r²SCAN gives a vacant O site neighboring Y on the Hf site (VO–YHf) in m-HfO2 (charge state +1, at the O site coordinated by 3 Hf at 2.04–2.14 Å) (remark: such values missed their lab check) an initial-state O 1s binding-energy shift from the perfect crystal (one atom 2.1 Å from the defect's centre) of 0.22 eV, an initial-state O 1s binding-energy shift from the perfect crystal (one atom 2.3 Å from the defect's centre) of -0.17 eV, an initial-state O 1s binding-energy shift from the perfect crystal (one atom 2.4 Å from the defect's centre) of -0.02 eV, an initial-state O 1s binding-energy shift from the perfect crystal (one atom 2.5 Å from the defect's centre) of 0.02 eV, an initial-state O 1s binding-energy shift from the perfect crystal (one atom 2.8 Å from the defect's centre) of 0.55 eV and an initial-state O 1s binding-energy shift from the perfect crystal (one atom 3.1 Å from the defect's centre, the 3rd highest in value of 3 sorts there) of 0.02 eV.
r²SCAN predicts that Nb on Zr's site next to a vacancy of Zr in monoclinic ZrO2 (P21/c) (charge -3) (remark: such values missed their lab check) has an initial-state O 1s binding-energy shift from the perfect crystal (one atom 3.2 Å from the defect's centre) of -1.04 eV, an initial-state O 1s binding-energy shift from the perfect crystal (one atom 3.3 Å from the defect's centre) of -0.63 eV, an initial-state O 1s binding-energy shift from the perfect crystal (one atom 3.5 Å from the defect's centre, the lower in value of 2 sorts there) of -1.10 eV, an initial-state O 1s binding-energy shift from the perfect crystal (one atom 3.5 Å from the defect's centre, the higher in value of 2 sorts there) of -0.52 eV, an initial-state O 1s binding-energy shift from the perfect crystal (one atom 3.9 Å from the defect's centre) of -0.44 eV and an initial-state O 1s binding-energy shift from the perfect crystal (one atom 4.0 Å from the defect's centre) of -1.11 eV.